Calculated properties

MgZn7O8 (Pm) (-1.5% uniaxial strain parallel to [001]) was studied in GGA-PBEsol, where its electron effective mass m* equals 0.16 m0.
Re3S4Cl (P-1) was studied in LDA (remark: doubtful), where its electron effective mass m* equals 1.16 m0.
Within GGA-PBE, LiGaO2 (lithium gallium oxide) (Pna21) (+1% biaxial strain parallel to (010)) is found to have an electron effective mass m* of 0.40 m0.
TiSi3C4 (P3m1) (-3% uniaxial strain along [11-20]) was studied in GFN1-xTB (tight binding), where its electron effective mass m* equals 1.43 m0.
AlBiFe2O6 (R3) was studied in GGA-PBE, where its electron effective mass m* equals 1.60 m0.
Within GGA-PBEsol, Mg2HfSiO6 (R3) is found to have an electron effective mass m* of 0.49 m0.
Within GGA-PBE, Sc3AlN4 (R-3m) (under uniaxial strain of -1.5% in the [11-20] direction, other dimensions fixed) (remark: doubtful: the gap is so narrow that the bands may be inverted) is found to have an electron effective mass m* of 0.28 m0.
In experiments on unstrained AgBr (Fm-3m), the electron mass is 0.29 m_e. Within WC, bromargyrite (silver(I) bromide) (+1% (111) biaxial strain, out-of-plane dimension fixed) is found to have an electron effective mass m* of 0.18 m0.
Within r2SCAN+D4, In4Se3S (P3m1) is found to have an electron effective mass m* of 0.12 m0.
Within PBE+D3(BJ), Mo4SSe7 (Pm) (+1.5% biaxial strain parallel to (001)) (remark: doubtful) is found to have an electron effective mass m* of 0.63 m0.
Within GGA-PBEsol, BaNiF4 (barium nickel fluoride) (Cmc21) (-0.75% uniaxial strain parallel to [100]) (remark: doubtful) is found to have an electron effective mass m* of 1.66 m0.
Within GGA-PBEsol, In2GaAlO6 (P-6m2) is found to have an electron effective mass m* of 0.25 m0.
NaLiY2Se4 (Cm) (on the lattice of NaLiY2S4) was studied in GGA-PBEsol, where its electron effective mass m* equals 0.36 m0.
Rb3ScCl6 (Fm-3m) was studied in r²SCAN (remark: doubtful), where its electron effective mass m* equals 2.57 m0.
Within vdW-DF, YAl3O6 (Cm) (at the lattice parameters of ScAl3O6) is found to have an electron effective mass m* of 0.57 m0.
Within GGA-PBEsol, rhombohedral cesium germanium tribromide (R3m) (shear strain of +0.75% between the [0001] and [11-20] directions) (remark: doubtful: the result may have an error that comes from the set-up or the analysis) is found to have an electron effective mass m* of 0.11 m0.
Sr2HfZrO6 (Pmm2) (at 3 GPa) was studied in r²SCAN (remark: doubtful: this method may have relaxed the cell to another structure than the given one), where its electron effective mass m* equals 0.51 m0.
Within MS2, Hf3GeO8 (C2/m) is found to have an electron effective mass m* of 0.53 m0.
ScGa3O6 (P-3m1) was studied in GGA-PBE, where its electron effective mass m* equals 0.28 m0.
LiInO2 (lithium indium oxide) (I41/amd) (-1.5% biaxial strain parallel to (001)) was studied in PBEsol+D3(BJ), where its electron effective mass m* equals 0.29 m0.
Within GGA-PBE, La3FeO6 (P3m1) (remark: doubtful) is found to have an electron effective mass m* of 6.29 m0.
NbVO5 (Cm) (-1.2% biaxial strain parallel to (001)) was studied in GGA-PBE, where its electron effective mass m* equals 1.31 m0.
Within GGA-PBE, monoclinic LiYO2 (+2.4% (001) biaxial strain, out-of-plane dimension fixed) is found to have an electron effective mass m* of 0.47 m0.
GeSiO4 (Cmmm) (+0.8% uniaxial strain parallel to [100]) was studied in GGA-PBEsol, where its electron effective mass m* equals 0.34 m0.
BaPbSr2Hf4O12 (I4/mmm) (+1% (001) biaxial strain, out-of-plane dimension fixed) was studied in r²SCAN, where its electron effective mass m* equals 0.82 m0.
Within GGA-PBEsol, K2NaAsCl6 (Fm-3m) is found to have an electron effective mass m* of 0.52 m0.
Zr3Si5C8 (P-4) (+1.5% biaxial strain in the (100) plane, other dimensions held) was studied in LDA, where its electron effective mass m* equals 0.46 m0.
PbFCl-type yttrium oxychloride was studied in r2SCAN+rVV10, where its electron effective mass m* equals 0.52 m0.
Within PBEsol+D3(BJ), Au2BiAsO8 (C2) is found to have an electron effective mass m* of 1.46 m0.
Within GGA-PBE, ZrSi2O6 (C222) (-2% uniaxial strain parallel to [100]) is found to have an electron effective mass m* of 0.69 m0.
Within GGA-PBE, YScInN3 (I4mm) is found to have an electron effective mass m* of 0.31 m0.
Sc5In2N7 (R-3m) was studied in WC, where its electron effective mass m* equals 0.47 m0.